formula	space group	case	functional	remark	result
AuCoO2	#166	-	HISS	-	volume per atom 10.8 Å3/atom
Na2PdH6	Fm-3m	+3% uniaxial strain along [001]	r²SCAN	without LO-TO splitting	ω_max(Γ) 2002 cm-1
Cd3Al2Se6	#146	-	r2SCAN+D4	-	mean high-frequency relative permittivity 5.612; n_avg (long-wavelength limit, mean over directions) 2.369
PdNiSn4	#123	-	HSE06	-	lowest zone-center optical phonon frequency (negative if imaginary) 74.92 cm-1
Fr2TlInCl6	Fm-3m	-	RS-DDH	-	computed band gap Eg 4.55 eV
CaAgAsO4	Cmcm	-	r²SCAN	-	ΔHf -1.84 eV/atom
NbSn3S8	#164	external pressure of 2 GPa	rVV10	-	density of states within about 0.4 eV of the Fermi energy 0.325 states/eV per atom
PbRuTeO6	#149	under biaxial strain of +2% in the (0001) plane	HSE06	-	computed band gap Eg 1.80 eV